Calculated properties

compound & case & method & remark & initial-state Ga 1s core-level shift (CLS) from the mean Ga binding energy in the defect-free film [eV] & defect-induced initial-state shift in the Ga 1s binding energy of the same atom [eV] \\
\hline
amorphous InGaZnO4 of low density (5.53 g/cm³) & Ga atom (with a share of the trapped electrons; neighbours O at 1.86, 1.87 and 1.94 Å; nearest metal In at 2.76 Å; 1.69 Å from the defect) at an O vacancy (charge 0; the missing O was bonded to 2 In and 2 Ga; nearest metals Ga at 1.7 Å, In at 1.8 Å, In at 2.4 Å, Ga at 2.5 Å and In at 3.3 Å) & r2SCAN meta-GGA & not checked against measurements; a learned potential made the glass; with the core hole its sign may differ & 0.20 & -0.05 \\